Simulation summary

HSE gives N on O's site next to a vacancy of Zn in wurtzite ZnO (P63mc) (charge 0, spin 1/2, about C1 symmetry, nucleus: N with 1 O at 1.37 Å and 2 Zn at 1.99 Å, part of the defect and with the most spin) (remark: this charge is never the stable one) a principal component of A(¹⁴N) with the smallest absolute value of 3.76 MHz, a ¹⁴N A-tensor eigenvalue of intermediate magnitude of 7.04 MHz, a principal ¹⁴N hyperfine coupling constant of largest magnitude of 114 MHz and a core-polarization correction to the ¹⁴N Fermi-contact hyperfine coupling of -36.6 MHz. HSE gives a P_O center in HfO2 (hafnium oxide) (Pca21, No. 29) (substitutional 4a site bonded to 3 Hf and 1 O, mean bond length at the site 2.21 Å, atoms exchanged with the pure elemental phases) (remark: not checked against measurements) a defect formation energy with EF halfway between the VBM and CBM of 8.25 eV, a favored charge state for the Fermi level at the gap center of 1 e, a formation energy (charge +3, Fermi level at VBM) of -0.46 eV, a formation energy (charge +1, Fermi level at VBM) of 5.21 eV and a formation energy (charge -1, Fermi level at VBM) of 11.86 eV. r2SCAN+rVV10 predicts that hydroxylated rutile SnO2(110), with 4.7 terminal OH and 4.7 bridging OH per nm², after adsorbing 1.6 HCl per nm² (1.29 nm² supercell) (remark: sensitive to the slab's thickness) has a highest occupied state of the slab's upper half relative to the vacuum level of -7.51 eV and a lowest unoccupied state in the upper half of the slab, referenced to the vacuum level of -5.34 eV. HSE06 on r2SCAN geometries predicts that an O atom (bonded to 3 In and 1 Zn; 3.95 Å from the defect) at interstitial H (charge +1; as a hydroxyl; nearest metals In at 2.6 Å, In at 2.6 Å, Zn at 2.7 Å, Zn at 2.8 Å and Zn at 3.0 Å) in amorphous In-Zn oxide (In:Zn = 2:1) (remark: such values missed their lab check; a learned potential made the glass; includes a lasting rearrangement of the glass; the sign means little, as η is near 1) has a ¹⁷O quadrupole coupling C_Q (eQV_zz/h) of 1.23 MHz. LAK + Boltzmann transport with a constant mean free path gives HfMo2 (P63/mmc, No. 194) (DFT-r2SCAN optimised crystal structure) (remark: the same calculation in r2SCAN missed its lab check) an ordinary RH at 295 K (H ∥ a, low-field limit, negative if electron-like) of -2.51 ×10⁻¹⁰ m³/C, a RH (ordinary, B → 0, B ∥ c, T = 295 K, negative if electron-like) of 5.67 ×10⁻¹⁰ m³/C and a direction-averaged ordinary low-field Hall coefficient RH at 295 K (negative for electrons) of 0.215 ×10⁻¹⁰ m³/C. r2SCAN+rVV10 predicts that the reaction SiH2Cl* → SiH2* + Cl* (decomposition of an adsorbed fragment; the group's Cl moves to a surface Si atom that is three or more bonds from its site, and its Si atom bonds to a surface Si atom that is two bonds from its site) at the two atoms of one dimer (Si-SiH2Cl and Si-Cl) on clean Si(001)-(2×1) apart from the reaction site (2.36 nm² supercell) has a R(Cl-Si) in the transition-state geometry, new bond of 2.30 angstrom, a d(Si–Si) at the TS (bond formed) of 3.08 angstrom, a TS bond length of the Si–Cl bond that is cleaved of 2.49 angstrom and a lower limit of the transition-state imaginary frequency of 175 cm⁻¹. r2SCAN+rVV10 gives an O vacancy near the interface of amorphous HfO2 on monolayer MoS2 (3.1 Å into the amorphous HfO2 from interface 1, total charge +1, reaction: H in the O vacancy → the vacancy + H on a nearby anion) (remark: one path at one site in one model; the products have a lower arrangement; only H's modes are counted; not checked against measurements) a ΔE_ZPE‡ (forward, H) of -0.045 eV, a ZPE correction to Ea,fwd with D in place of H of -0.032 eV, a ΔZPE of the reverse barrier with hydrogen of -0.149 eV, a change in reverse barrier height due to zero-point energy, D case of -0.106 eV, a zero-point energy correction to the reaction energy, with hydrogen of 0.104 eV and a ZPE(final state) − ZPE(initial state), D isotope of 0.074 eV. HSE06 on r2SCAN geometries gives an O atom (bonded to 3 Ga; 3.74 Å from the defect) at an O vacancy holding two H (charge 0; as two H on metals; the missing O was bonded to 1 In, 1 Ga and 2 Zn; nearest metals Ga at 1.9 Å, Zn at 2.2 Å, In at 2.4 Å, Zn at 2.5 Å and Ga at 3.5 Å) in a-InGaZnO4 (cooling rate 3 K/ps) (remark: such values missed their lab check; a learned potential made the glass) a ¹⁷O quadrupole coupling C_Q (eQV_zz/h) of 4.24 MHz.